## dissociation of adsorbed O2 into 2 O adatoms on Rh(111) with CO preadsorbed at 9.9 nm⁻², 1.01 nm² cell
RPBE//rev-vdW-DF2 results
remark: not checked against measurements
reaction energy (each species adsorbed separately): -2.23 eV